First-principles data

r2SCAN predicts that a tin atom occupying a gallium lattice site (SnGa) (site 2 of 2) in rhombohedral AlGa2ScO6 (R3, #146) (substituted fraction x = 1/8) (remark: doubtful: it includes the strain energy of another functional's geometry) has a substitutional energy of 3.4 eV.
MACE-MPA-0 (machine-learned potential) predicts that a zinc atom occupying a gallium lattice site (ZnGa) (next to 2 Ga and 10 Pt) in orthorhombic Ga3Pt5 (Cmmm, #65) (substituted fraction x = 1/12) has a substitutional energy of 0.1 eV.
PBEsol predicts that a bismuth atom occupying a titanium lattice site (BiTi) in cubic TiZrBa2O6 (Fm-3m, #225) (substituted fraction x = 1/4) has a substitutional energy of 7.9 eV.
PBEsol gives a zinc atom occupying a lithium lattice site (ZnLi) (site 2 of 2) in monoclinic FeCuLi4Cl8 (C2/m, #12) (substituted fraction x = 1/8) a substitutional energy of 1.7 eV.